We ran r2SCAN meta-GGA on neutral Cu_Al (next to 12 Al) in CuAl7 (P1) (32-atom supercell, Al-rich conditions) and found that its defect formation energy is -0.1 eV. When neutral V_Si (next to 2 Ge and 2 Si) in GeSi3 (Pmmn) (32-atom supercell, Si-rich conditions) is calculated with PET-MAD-S 1.6 (machine-learned potential), the defect formation energy is 3.6 eV.